| formula | space group | theory | energy of formation [eV/atom] | experimental value |
|---|---|---|---|---|
| SrHg3Bi | I4mm | DFT (r2SCAN) | -0.4 | - |
| Li₅TlB₄ | Pmm2, No. 25 | DFT (r2SCAN) | -0.2 | - |
| HgIn | P3̄m1, No. 164 | r²SCAN+rVV10 | 0.0 | - |
| Li₂InGaO₄ | Pc, No. 7 | r²SCAN+rVV10 | -2.1 | - |
| Si₂(CN₂)N₂ | Aea2, No. 41 | r²SCAN+rVV10 | -0.8 | - |
| Au₄Si | I4̄2m, No. 121 | DFT (r2SCAN) | 0.0 | - |
| CsTl3I4 | Cmmm | r²SCAN+rVV10 | -0.9 | - |
| Cs₂NaTlF₆ | R3̄m, No. 166 | DFT (r2SCAN) | -2.7 | - |
| BaCd₂Sb₂ | P3̄m1, No. 164 | DFT (r2SCAN) | -0.7 | - |
| LiTiO₂ | I4₁/amd, No. 141 | DFT (r2SCAN) | -2.9 | - |
| YIr₂Al | R3̄m, No. 166 | DFT (PBEsol) | -0.9 | - |
| K2Te2 | P-62m | r²SCAN+rVV10 | -1.0 | - |
| NaPt | P6₃/mmc, No. 194 | r²SCAN+rVV10 | 0.1 | - |
| CsAc(CO3)2 | C2/c | DFT (r2SCAN) | -2.3 | - |
| Al3VO7 | R3m | DFT (r2SCAN) | -3.0 | - |
| ZrPt₃ | I4/mmm, No. 139 | DFT (r2SCAN) | -1.0 | ZrPt3 (P63/mmc): formation enthalpy -552 kJ/mol, or -1.43 eV/atom (298 K) |
| CaMgRhH6 | F-43m | DFT (r2SCAN) | -0.4 | - |
| SbTeBr | Pnma, No. 62 | r²SCAN+D4 | -0.4 | - |
| AgTmS₂ | I4₁md, No. 109 | r²SCAN+rVV10 | -1.6 | - |
| BaAg2S2 | R-3m | r²SCAN+rVV10 | -0.9 | - |
| NiGaAl | F-43m | DFT (r2SCAN) | -0.4 | - |
| BaGe₄ | I4/mmm, No. 139 | DFT (r2SCAN) | -0.2 | - |
| 1T-Ta2CS2 | P-3m1 | DFT (r2SCAN) | -1.1 | - |
| CaCu₂As₂ | I4/mmm, No. 139 | DFT (r2SCAN) | -0.6 | - |